DFT results

HISS gives V_Si near the interface of SiO$_2$ on strain-relaxed Si$_{0.75}$Ge$_{0.25}$(001) (distance 7.9 Å into Si$_{0.75}$Ge$_{0.25}$ from interface 1, 1 Ge + 3 Si coordinated site, E$_F$ at VBM of Si$_{0.75}$Ge$_{0.25}$, elemental Si reference) (remark: one site in one model; not checked against measurements) a formation energy (charge +2) of 4.45 eV, a formation energy (charge +1) of 4.25 eV, a formation energy (charge 0) of 4.52 eV and a formation energy (charge -2) of 6.16 eV.